DFT results

Within r2SCAN, Cu on Zn's site in wurtzite ZnO in P63mc (charge +1, 2 unpaired electrons) (remark: sensitive to a small gap between the defect's levels) is found to have a smallest eigenvalue of the on-site force-constant matrix of Cu of 9.5 eV/Å², a middle eigenvalue of the on-site force-constant matrix of Cu of 11.4 eV/Å² and an on-site force constant of Cu along the stiffest direction of 13.0 eV/Å².
Cu on Ga's site in alpha-Ga2O3 in R-3c (neutral, 2 unpaired electrons) was studied in HSE06, where its smallest eigenvalue of the on-site force-constant matrix of Cu equals 18.1 eV/Å², its middle eigenvalue of the on-site force-constant matrix of Cu equals 20.1 eV/Å² and its on-site force constant of Cu along the stiffest direction equals 20.1 eV/Å².
Within PBEsol, copper at the carbon position in 3C-SiC (charge state 0, 3 unpaired spins) (remark: its small supercell probably lowers the symmetry; from a small supercell, whose images affect the defect strongly) is found to have an isotropic on-site force constant of Cu of 16.7 eV/Å².